First-principles data

* TiSiO4 [Pmmm], -3% biaxial strain in the (001) plane, other dimensions held: PET-OMat-S (machine-learned potential) E_strained − E_unstrained 38.81 meV per atom, average in-plane stress (tensile positive) -23.54 GPa
* La2Pd4Al3Si [P-4m2], +0.8% biaxial strain in the (100) plane: rMS-RPBEl E_strained − E_unstrained 1.134 meV per atom, average in-plane stress (tensile positive) 1.317 GPa
* MoAs2 [C2/m], +3.6% biaxial strain in the (001) plane, other dimensions held: PET-OMAD-S (machine-learned potential) E_strained − E_unstrained 38.34 meV per atom, average in-plane stress (tensile positive) 9.380 GPa
* L12 Pt₃Al, -2% (111) biaxial strain: PET-MAD-S 1.6 (machine-learned potential) E_strained − E_unstrained 15.61 meV per atom, average in-plane stress (tensile positive) -8.819 GPa
* SrCu3Ge4O12 [Im-3], +2% biaxial strain in the (001) plane: PET-OMat-S (machine-learned potential) E_strained − E_unstrained 9.179 meV per atom, average in-plane stress (tensile positive) 7.077 GPa
* orthorhombic Al3 Ta1 Ti2 [#65], -2.4% uniaxial deformation along [100]: PET-MAD-S 1.6 (machine-learned potential) E_strained − E_unstrained 2.125 meV per atom, σ (uniaxial, tension positive) -1.718 GPa
* γ-PbGe₄O₉, +3.6% uniaxial deformation along [100]: r2SCAN E_strained − E_unstrained 6.174 meV per atom, σ (uniaxial, tension positive) 4.453 GPa
* orthorhombic Co1 Fe14 Mn1 [#65], -1% uniaxial deformation along [100]: MEAM (force field) E_strained − E_unstrained 0.483 meV per atom, σ (uniaxial, tension positive) -1.337 GPa
* YScSe2O6F2 [Pm], +0.8% biaxial strain in the (010) plane: r2SCAN E_strained − E_unstrained 0.724 meV per atom, average in-plane stress (tensile positive) 1.321 GPa
* 3R-AgInO₂, shear strain of +3.6% between the [112̄0] and [0001] directions: SevenNet-l3i5 (machine-learned potential) E_strained − E_unstrained 0.700 meV per atom, shear component of the stress tensor 0.402 GPa
* orthorhombic Bi1 Ge1 Se2 Y4 [#74], -2% (001) biaxial strain: PET-MAD-S 1.6 (machine-learned potential) E_strained − E_unstrained 11.32 meV per atom, average in-plane stress (tensile positive) -3.657 GPa
* tetragonal Fe3 Rh1 Ta4 [#123], shear strain of +1.5% between the [100] and [001] directions: HSE06 (remark: doubtful) E_strained − E_unstrained -3.332 meV per atom, shear component of the stress tensor -0.996 GPa
* CuAuInAlTe4 [I-4], -0.8% biaxial strain in the (110) plane: r2SCAN E_strained − E_unstrained 1.114 meV per atom, average in-plane stress (tensile positive) -0.744 GPa
* tetragonal Ag4 O5 W1 [#87], +2% (001) biaxial strain, out-of-plane dimension fixed: PBEsol E_strained − E_unstrained 3.590 meV per atom, average in-plane stress (tensile positive) 2.379 GPa
* Co4N [Pm-3m], +2% uniaxial strain along [001]: PBEsol E_strained − E_unstrained 4.469 meV per atom, σ (uniaxial, tension positive) 7.179 GPa
* orthorhombic Se3 Sr1 Zr1 [#62], +1% uniaxial deformation along [001]: MACE-MPA-0 (machine-learned potential) E_strained − E_unstrained 0.516 meV per atom, σ (uniaxial, tension positive) 0.622 GPa
* orthorhombic As4 Ga5 P1 [#44], +3% (001) biaxial strain, out-of-plane dimension fixed: PBEsol E_strained − E_unstrained 18.39 meV per atom, average in-plane stress (tensile positive) 4.312 GPa
* Bi3As5Te6 [Pm], -2% biaxial strain in the (001) plane: r2SCAN E_strained − E_unstrained 5.041 meV per atom, average in-plane stress (tensile positive) -1.300 GPa
* cubic As1 Cu3 S4 [#215], +2% uniaxial deformation along [001]: MACE-MPA-0 (machine-learned potential) E_strained − E_unstrained 0.841 meV per atom, σ (uniaxial, tension positive) 0.737 GPa
* D024 TiPt3 [P63/mmc], +0.5% biaxial strain in the (10-10) plane: MEAM (force field) E_strained − E_unstrained 0.860 meV per atom, average in-plane stress (tensile positive) 1.776 GPa
* monoclinic Pt1 S8 Sn1 Ti2 [#10], -1% (001) biaxial strain: r²SCAN+D3(BJ) E_strained − E_unstrained 2.224 meV per atom, average in-plane stress (tensile positive) -1.678 GPa
* tetragonal Cd1 Pb3 Se4 [#123], +2% (100) biaxial strain, out-of-plane dimension fixed: PBEsol E_strained − E_unstrained 7.748 meV per atom, average in-plane stress (tensile positive) 2.298 GPa
* monoclinic Se2 Te1 Ti1 [#6], +1.2% uniaxial deformation along [100]: r²SCAN+D3(BJ) E_strained − E_unstrained 1.033 meV per atom, σ (uniaxial, tension positive) 1.293 GPa
* rhombohedral Ge1 Mg1 N2 [#166], +0.5% uniaxial deformation along [11̄00]: PBEsol E_strained − E_unstrained 0.233 meV per atom, σ (uniaxial, tension positive) 2.042 GPa
* hexagonal S9 Sb2 Si3 [#176], +2% (0001) biaxial strain, out-of-plane dimension fixed: PET-MAD-S 1.6+D3(BJ) (machine-learned potential) E_strained − E_unstrained 4.141 meV per atom, average in-plane stress (tensile positive) 1.233 GPa
* Ti4Ru6Bi2SbAs [Cm], -2% biaxial strain in the (001) plane: PET-MAD-S 1.6 (machine-learned potential) E_strained − E_unstrained 12.93 meV per atom, average in-plane stress (tensile positive) -6.245 GPa
* triclinic C₈H₁₀N₂O₆ [#1], +2.4% [100] uniaxial strain, lateral dimensions fixed: r²SCAN+D3(BJ) E_strained − E_unstrained 0.649 meV per atom, σ (uniaxial, tension positive) 0.987 GPa
* TaSn2PtS8 [P2/m], -1% biaxial strain in the (001) plane: rev-vdW-DF2 E_strained − E_unstrained 2.100 meV per atom, average in-plane stress (tensile positive) -1.579 GPa
* orthorhombic Cs1 Hg1 Se3 Y1 [#63], -0.75% uniaxial deformation along [010]: PET-OMAD-S+D3(BJ) (machine-learned potential) E_strained − E_unstrained 0.159 meV per atom, σ (uniaxial, tension positive) -0.235 GPa
* SrHg2Ga2 [P4/nmm], -2% biaxial strain in the (110) plane: PBEsol E_strained − E_unstrained 6.496 meV per atom, average in-plane stress (tensile positive) -1.958 GPa
* cubic Mn4 N1 [#221], +0.8% uniaxial deformation along [111]: MACE-MPA-0 (machine-learned potential) E_strained − E_unstrained 0.484 meV per atom, σ (uniaxial, tension positive) 1.858 GPa
* monoclinic Cu4 Hg1 Se6 Sn2 Te2 Zn1 [#8], +3% uniaxial deformation along [010]: r2SCAN E_strained − E_unstrained 3.841 meV per atom, σ (uniaxial, tension positive) 1.662 GPa